SnGaYb (P6₃/mmc)
functional: r²SCAN
net spin moment: 0.0 Bohr magnetons per atom

W₃O₁₂B₂ (Cm)
functional: HSE
calculated Eg^dir: 3.83 eV

CsNbMoO6 (Ima2)
functional: r²SCAN
hydrostatic piezoelectric charge coefficient: 1.6 pC/N
minimum principal piezoelectric strain coefficient for a field along the polar axis: -26.3 pC/N
highest piezoelectric charge constant in shear: 139.7 pC/N
highest piezoelectric coupling k² for thickness-shear vibration: 45.3 %

LiBC (P63/mmc)
functional: an independent-particle absorption spectrum (r²SCAN+rVV10, shifted to HSE06's gap)
birefringence (λ = 589 nm): 1.406
real refractive index (589 nm): 5.03
calculated energy of the absorption threshold above the fundamental gap: 0.35 eV

CuRh₂H₃ (P-3m1)
functional: a learned potential, which relaxed it where DFT didn't
V (MLIP-relaxed): 7.77 A^3/atom
MLFF formation energy at the MLFF-optimized geometry: 0.036 eV atom⁻¹
energy above the convex hull after relaxation with a machine-learned potential alone: 44 meV/atom

Cr₂B₃ (Cmcm)
functional: GGA-PBEsol
mass per unit volume: 5.93 g/cm3
D(EF): 0.65 per eV per atom
measured: density 5.6 g/cm³ (orthorhombic)

Ag2CuTaS4 (P-42m)
functional: r²SCAN
pressure coefficient of the mean refractive index: 36.06 10⁻³ per GPa
maximum stress-optic constant C: 81.2 per TPa
maximum acousto-optic figure of merit M2 for longitudinal waves: 82.49 10⁻¹⁵ s³/kg

Ga₅Sr₅Si₃H₂ (R3m)
functional: GGA-PBEsol
enthalpy of formation: -0.5 eV atom⁻¹

Ti4Tc (Cmcm)
functional: r²SCAN
enthalpy of formation: -0.2 eV atom⁻¹

GaCu₂Mg (Fm-3m)
functional: GGA-PBE
mass per unit volume: 6.41 g/cm3
E_hull (compound itself excluded from the hull): 43 meV/atom
E_coh per atom: 2.93 eV atom⁻¹
D(EF): 0.21 per eV per atom

Ca₂Sr₂SbBr₅ (Immm), gap: HSE06, wavelength: 589, thickness: 500
functional: r²SCAN with spin-orbit coupling, by independent particles and with the shift to HSE06's gap
variation of the optical absorption onset with polarisation (SOC included): 0.88 eV
solar cell efficiency limit η_max at 500 nm absorber thickness including spin-orbit interaction: 20.8 %
ε∞ (IPA+SOC): 4.26

In5N3 (P3m1)
functional: r²SCAN+rVV10
cell volume per atom: 18 A^3/atom